* dissociation of adsorbed CH3C(O)CC(CH3)O into adsorbed CH3CCC(CH3)O and adsorbed O on the Ru/Si-terminated (110) surface of CsCl-type RuSi: harmonic transition-state theory on optB88-vdW//rev-vdW-DF2 (remark: the same calculation in rev-vdW-DF2 missed its lab check on barriers) lg(k_fwd/s⁻¹) at 200 °C 0.5, lg(k_fwd/s⁻¹) at 300 °C 2.5, lg(k_fwd/s⁻¹) at 400 °C 4.0, log10(k_rev/s⁻¹) at 300 °C, per site at unit coverages 2.7